Calculated properties

Au2HgGeTe4 (I-42m), +0.5% uniaxial strain along [100] by AM05 → density of states within about 0.2 eV of the Fermi level 0.150 states/eV per atom
Rh (metallic rhodium) (Im-3m) by r²SCAN-L → density of states within about 0.2 eV of the Fermi level 1.833 states/eV per atom, mean Fermi velocity 3.699 10⁵ m/s, spin polarisation near the Fermi level -38.53 %, largest spin moment on one atom 0.608 μB, energy relative to the fcc structure 320.8 meV/atom
SnInCu2Pd2 (I4mm), -0.8% biaxial strain in the (110) plane by GGA-PBEsol → density of states within about 0.2 eV of the Fermi level 0.394 states/eV per atom, energy relative to the unstrained cell 1.547 meV/atom, mean in-plane stress, positive in tension -1.803 GPa
IrCu2Ti (Pmm2) by HSE06 → density of states within about 0.2 eV of the Fermi level 0.368 states/eV per atom, mean Fermi velocity 4.969 10⁵ m/s
Sc2YMgO (P4/mmm) by SCAN → density of states within about 0.2 eV of the Fermi level 0.565 states/eV per atom
Sn3CuO4 (Pmm2) by HSE06 → density of states within about 0.2 eV of the Fermi level 0.146 states/eV per atom
L12 Ir3Hf by LDA → density of states within about 0.2 eV of the Fermi level 0.672 states/eV per atom, mean Fermi velocity 5.226 10⁵ m/s
Ir2InAl (P4/mmm) by MS2 → density of states within about 0.2 eV of the Fermi level 0.327 states/eV per atom, mean Fermi velocity 7.227 10⁵ m/s
La2Si (Cmcm) by HSE03+SOC → density of states within about 0.2 eV of the Fermi level 0.741 states/eV per atom
WHfS2Se2 (C2/m), on the lattice of HfTiS2Se2 by r²SCAN → density of states within about 0.2 eV of the Fermi level 0.643 states/eV per atom
FePt2Rh (I-4m2), at 4 GPa by rev-vdW-DF2 → density of states within about 0.2 eV of the Fermi level 1.271 states/eV per atom, mean Fermi velocity 2.646 10⁵ m/s, spin polarisation near the Fermi level 3.85 %, largest spin moment on one atom 2.947 μB
CuNi2Co3 (P4/mmm), on the lattice of PtNi2Co3 by HSE06 (remark: doubtful: the cell isn't fully relaxed) → density of states within about 0.2 eV of the Fermi level 0.430 states/eV per atom, spin polarisation near the Fermi level -48.77 %, largest spin moment on one atom 2.268 μB
CuNiCa2 (Amm2) by GGA-PBEsol → density of states within about 0.2 eV of the Fermi level 0.481 states/eV per atom, mean Fermi velocity 4.648 10⁵ m/s, shear modulus (Hill average) 22.50 GPa, Young's modulus (Hill average) 57.75 GPa, Drude plasma energy (mean over directions) 3.865 eV, resistivity times mean free path, ρλ (mean over directions) 18.47 10⁻¹⁶ Ω m²
MoS3 (molybdenum(VI) sulfide) (Imma) by HSE06 → density of states within about 0.2 eV of the Fermi level 0.532 states/eV per atom
MoVSb4 (Cm) by AM05 → density of states within about 0.2 eV of the Fermi level 0.585 states/eV per atom
Al3InN3As (R3m), +0.75% biaxial strain in the (0001) plane by HSE06 → density of states within about 0.2 eV of the Fermi level 0.077 states/eV per atom, energy relative to the unstrained cell 1.428 meV/atom, mean in-plane stress, positive in tension 1.996 GPa